Calculated properties

Compound & Symmetry & Theory & Result \\
\hline
MgRu$_2$Ge & Cmcm, #63 & r²SCAN & mean Bader basin volume (Mg) 5.3 Å³; mean Bader basin volume (Ru) 19.9 Å³; mean Bader basin volume (Ge) 13.9 Å³ \\
C13H22N2O & P-1 & r2SCAN+rVV10 & elastic constant (C45) 0.7 GPa; elastic constant (C46) 1.1 GPa; elastic constant (C56) 0.7 GPa \\
ZrNb$_2$Ga$_4$ & I4/mmm, #139 & r²SCAN & unscreened plasma energy of free electrons 2.49 eV; lowest plasmon 16.65 eV; sunlight absorbed by an opaque piece 45 %; daylight through a 10 nm film 25 %; width of hyperbolic range 0.00 eV; mean interband ε2 from 800 to 2500 nm 40 \\
ZrAl3-type Pd$_3$In & I4/mmm, #139 & r²SCAN & colour CIELAB (L*) 84; colour CIELAB (a*) 0.00; colour CIELAB (b*) 7; colour CIELAB (C*) 7 \\